Compound; Space group; Method; Result
tetragonal Sr2Rh4ZnSn3; P-4m2; GGA-PBEsol; "elastic stiffness constant C33 144.4 GPa; elastic stiffness constant C44 33.15 GPa; VRH Poisson's ratio 0.362"
LaPd2Ga; P63/mmc; GGA-PBEsol; "elastic stiffness constant C33 119.3 GPa; elastic stiffness constant C44 30.09 GPa; VRH Poisson's ratio 0.342; longitudinal sound velocity vl (polycrystalline) 4.038 km s⁻¹; vt (polycrystal) 1.977 km s⁻¹; θD from elastic constants 243.9 K"
Hf6AlN; R-3; GGA-PBEsol; "elastic stiffness constant C33 250.7 GPa; elastic stiffness constant C44 49.88 GPa; VRH Poisson's ratio 0.321; longitudinal sound velocity vl (polycrystalline) 4.051 km s⁻¹; vt (polycrystal) 2.079 km s⁻¹; θD from elastic constants 261.8 K"
V3Fe2; P4/mmm; GGA-PBEsol; "elastic stiffness constant C33 328.4 GPa; elastic stiffness constant C44 69.82 GPa; maximum atom-resolved spin moment 0.916 μB; VRH Poisson's ratio 0.366; longitudinal sound velocity vl (polycrystalline) 6.540 km s⁻¹; vt (polycrystal) 3.003 km s⁻¹"
rhombohedral MgLaSc2Pd4; R-3m; GGA-PBEsol; "elastic stiffness constant C33 79.79 GPa; elastic stiffness constant C44 33.21 GPa; VRH Poisson's ratio 0.354; longitudinal sound velocity vl (polycrystalline) 4.044 km s⁻¹; vt (polycrystal) 1.922 km s⁻¹; θD from elastic constants 240.6 K"
tetragonal Ti4CrGe3; I4/mcm; r²SCAN; "elastic stiffness constant C33 307.1 GPa; elastic stiffness constant C44 67.87 GPa; VRH Poisson's ratio 0.269; longitudinal sound velocity vl (polycrystalline) 6.542 km s⁻¹; vt (polycrystal) 3.679 km s⁻¹; θD from elastic constants 494.0 K"
Ti2PdN; P63/mmc; GGA-PBEsol; "elastic stiffness constant C33 385.2 GPa; elastic stiffness constant C44 53.36 GPa; VRH Poisson's ratio 0.336; longitudinal sound velocity vl (polycrystalline) 6.494 km s⁻¹; vt (polycrystal) 3.225 km s⁻¹; θD from elastic constants 465.7 K"
rhombohedral RbIrTe2; R-3m; GGA-PBEsol; "elastic stiffness constant C33 52.85 GPa; elastic stiffness constant C44 22.49 GPa; VRH Poisson's ratio 0.269; longitudinal sound velocity vl (polycrystalline) 3.307 km s⁻¹; vt (polycrystal) 1.860 km s⁻¹; θD from elastic constants 201.6 K"
CdBe2HgTe4; I-42m; vdW-DF2; "elastic stiffness constant C33 59.41 GPa; elastic stiffness constant C44 22.27 GPa; largest normal-mode wavenumber at the simulation cell's Brillouin-zone center 392.0 1/cm; mixing energy relative to CdHg3Te4 and CdBe3Te4 in the I-42m structure 38.81 meV/atom; VRH Poisson's ratio 0.294; longitudinal sound velocity vl (polycrystalline) 3.330 km s⁻¹"
Cu2Bi2O2SSe; P4mm; rVV10; "elastic stiffness constant C33 92.94 GPa; elastic stiffness constant C44 23.68 GPa; VRH Poisson's ratio 0.331"
ScTiO; P4/nmm; GGA-PBEsol; "elastic stiffness constant C33 231.8 GPa; elastic stiffness constant C44 102.3 GPa; VRH Poisson's ratio 0.272; longitudinal sound velocity vl (polycrystalline) 7.641 km s⁻¹; vt (polycrystal) 4.278 km s⁻¹; θD from elastic constants 603.7 K"
tetragonal La2Ag3CuAl4; P-4m2; GGA-PBEsol; "elastic stiffness constant C33 105.2 GPa; elastic stiffness constant C44 34.08 GPa; VRH Poisson's ratio 0.349"